Calculated properties

Within PBEsol+D3(BJ), a two-dimensional structure of AlSe (space group #12) (4 layers) is found to have an electron affinity of 3.67 eV.
Within HSE06, HfGe5N8 (space group #82) is found to have a theoretical widest gap near the Fermi level of 2.881 eV and a theoretical gap between filled and empty levels of 2.881 eV.
the (100) YFe2Si2 surface (space group #139) (7.8 Å film) was studied in PBE (remark: doubtful), where its density of states within about 0.2 eV of the Fermi level equals 1.220 states/eV per atom.
Within HSE06@PBE, a neutral S vacancy (next to 1 Bi and 2 Sb) in a sheet of BiSb3S3Te3 (20-atom cell) is found to have a theoretical widest gap near the Fermi level of 0.540 eV and a theoretical gap between filled and empty levels of 0.260 eV.
Ge incorporated on the In sublattice (Ge_In) (4-fold site) in Ca2In2O5 (space group #46) (1 in 8) was studied in PBEsol (remark: doubtful: it includes the strain energy of another functional's geometry), where its substitution energy equals 0.23 eV.
A neutral Si vacancy in NbSiC2 (space group P63mc) (32-atom cell, from the pure elements) was studied in PET-OMAD-S (machine-learned potential), where its formation energy equals 4.64 eV.
Within PBEsol, GeSi3C (space group #1) is found to have a lattice constant a of 3.546 Å, a lattice constant b of 5.097 Å and a lattice constant c of 9.454 Å.
ScIn2AlN4 (space group #65) was studied in PBE (remark: doubtful), where its hole mass (harmonic mean over directions) equals 0.469 m_e.
LaScGe2Si2 (space group #3) was studied in PBE, where its formation energy equals -0.44 eV/atom.
LuNbO4 (space group #13) was studied in PBE, where its volume equals 11.8 Å³/atom.
The (001) surface of CsI3 (space group Pnma) (10.5 Å film) was studied in PBE, where its mean distance to the nearest neighbour equals 3.189 Å, its distance between the film's outermost nuclei equals 10.28 Å and its shortest distance between two atoms equals 2.852 Å.
Neutral antisite Ge on the Pb sublattice (Ge_Pb) in PbSi2Ge3 (space group #156) (24-atom cell) was studied in PBEsol, where its density of states within about 0.4 eV of the Fermi level equals 0.151 states/eV per atom.